First-principles data

Q: What does DFT (PBEsol) give for MgPb2SSe2 [Cmc21] (on the lattice of MgCd2SSe2)?
A: The mean nearest-neighbor separation is 2.856 angstrom and the average distance from the Pb site to its 4 nearest neighbors is 3.056 angstrom.

Task: estimate the DFT (PBEsol) result for L10 AgAu [P4/mmm] (remark: doubtful).
Answer: mean nearest-neighbor separation 2.877 angstrom, length of lattice vector a 2.889 angstrom and lattice parameter c 4.052 angstrom

Task: estimate the DFT (r2SCAN) result for GaIn3P4 [I-42m] (on the lattice of In3GaAs4).
Answer: mean nearest-neighbor separation 2.534 angstrom and average distance from the P site to its 4 nearest neighbors 2.599 angstrom

Q: What does DFT (r2SCAN) give for Au4Hf [I4/mmm] (on the lattice of NbAu4)?
A: The mean nearest-neighbor separation is 2.890 angstrom and the average distance from the Hf site to its 12 nearest neighbors is 2.903 angstrom.